DFT results

## KBaBi (No. 216)
PBEsol results
shear modulus (Hill average): 8.93 GPa
Young's modulus (Hill average): 23.14 GPa
elastic constant C11: 33.38 GPa
elastic constant C12: 11.64 GPa
elastic constant C44: 7.82 GPa

## Sn₆SSeTe₄ (No. 8)
MACE-MPA-0 (machine-learned potential) results
shear modulus (Hill average): 4.87 GPa
Young's modulus (Hill average): 12.53 GPa
Poisson's ratio (Hill average): 0.287
longitudinal speed of sound in a polycrystal: 1.774 km/s
transverse speed of sound in a polycrystal: 0.969 km/s
elastic Debye temperature: 97.80 K

## RbKNaSb (No. 164)
PET-MAD-S 1.6+D3(BJ) (machine-learned potential) results
shear modulus (Hill average): 10.44 GPa
Young's modulus (Hill average): 25.13 GPa
elastic constant C11: 30.88 GPa
elastic constant C12: 7.46 GPa
elastic constant C13: 6.13 GPa
elastic constant C33: 26.33 GPa

## Cd₃Hg₂Se₃TeS (No. 8)
Stillinger-Weber (force field) results
shear modulus (Hill average): 24.40 GPa
Young's modulus (Hill average): 63.37 GPa
Poisson's ratio (Hill average): 0.299
longitudinal speed of sound in a polycrystal: 3.577 km/s
transverse speed of sound in a polycrystal: 1.916 km/s
elastic Debye temperature: 208.9 K

## Hf₈Ru₃Pd (No. 123)
PET-OMat-S (machine-learned potential) results
shear modulus (Hill average): 60.64 GPa
Young's modulus (Hill average): 159.5 GPa
elastic constant C11: 263.2 GPa
elastic constant C12: 83.05 GPa
elastic constant C13: 105.4 GPa
elastic constant C33: 190.6 GPa

## MgCdHgSe3 (C2221), on the lattice of MgCdHgS3
PBEsol results
shear modulus (Hill average): 12.71 GPa
Young's modulus (Hill average): 35.08 GPa
Poisson's ratio (Hill average): 0.381
longitudinal speed of sound in a polycrystal: 3.170 km/s
transverse speed of sound in a polycrystal: 1.391 km/s

## Pb₃Sn₃S₂Se₄ (No. 164)
r2SCAN results
shear modulus (Hill average): 30.68 GPa
Young's modulus (Hill average): 77.30 GPa
elastic constant C11: 92.11 GPa
elastic constant C12: 27.19 GPa
elastic constant C13: 41.24 GPa
elastic constant C33: 78.91 GPa

## Nd₂Ni₄AlSi₃ (No. 115)
PET-OMat-S (machine-learned potential) results
shear modulus (Hill average): 53.85 GPa
Young's modulus (Hill average): 141.1 GPa
elastic constant C11: 200.3 GPa
elastic constant C12: 63.42 GPa
elastic constant C13: 105.3 GPa
elastic constant C33: 166.6 GPa

## Ca2BiI (R-3m)
MACE-MPA-0 (machine-learned potential) results
shear modulus (Hill average): 9.83 GPa
Young's modulus (Hill average): 25.88 GPa
elastic constant C11: 39.50 GPa
elastic constant C12: 19.66 GPa
elastic constant C13: 14.30 GPa
elastic constant C33: 36.72 GPa

## BaRhPb₃ (No. 107)
PET-OMat-S (machine-learned potential) results
shear modulus (Hill average): 18.56 GPa
Young's modulus (Hill average): 49.54 GPa
elastic constant C11: 82.97 GPa
elastic constant C12: 27.94 GPa
elastic constant C13: 39.80 GPa
elastic constant C33: 68.73 GPa

## Cd₂Al (No. 71)
PET-MAD-S 1.6 (machine-learned potential) results
shear modulus (Hill average): 12.06 GPa
Young's modulus (Hill average): 34.13 GPa
Poisson's ratio (Hill average): 0.415
longitudinal speed of sound in a polycrystal: 3.436 km/s
transverse speed of sound in a polycrystal: 1.312 km/s
elastic Debye temperature: 163.5 K

## ZnV₂Se₄ (No. 12)
PET-OMat-S (machine-learned potential) results
shear modulus (Hill average): 25.28 GPa
Young's modulus (Hill average): 66.14 GPa
Poisson's ratio (Hill average): 0.308
longitudinal speed of sound in a polycrystal: 3.883 km/s
transverse speed of sound in a polycrystal: 2.044 km/s
elastic Debye temperature: 255.2 K

## ZrPd₂O₆ (No. 162)
PBEsol results
shear modulus (Hill average): 86.93 GPa
Young's modulus (Hill average): 229.5 GPa
elastic constant C11: 346.2 GPa
elastic constant C12: 176.2 GPa
elastic constant C13: 174.7 GPa

## Pb₅CdSe₃Te₃ (No. 156)
MACE-MPA-0 (machine-learned potential) results
shear modulus (Hill average): 14.68 GPa
Young's modulus (Hill average): 39.39 GPa
elastic constant C11: 57.91 GPa
elastic constant C12: 35.48 GPa
elastic constant C13: 31.81 GPa
elastic constant C33: 59.47 GPa

## KRb₅Cu₂Br₄ (No. 12), constrained to the KRb₅Au₂Br₄ lattice
PET-MAD-S 1.6 (machine-learned potential) results
shear modulus (Hill average): 6.29 GPa
Young's modulus (Hill average): 15.90 GPa
Poisson's ratio (Hill average): 0.263
longitudinal speed of sound in a polycrystal: 2.517 km/s
transverse speed of sound in a polycrystal: 1.426 km/s
elastic Debye temperature: 137.1 K

## LiNaBi₂S₄ (No. 10), constrained to the LiNaBi₂Se₄ lattice
PBEsol results
shear modulus (Hill average): 16.14 GPa
Young's modulus (Hill average): 39.81 GPa
Poisson's ratio (Hill average): 0.234
longitudinal speed of sound in a polycrystal: 3.114 km/s
transverse speed of sound in a polycrystal: 1.836 km/s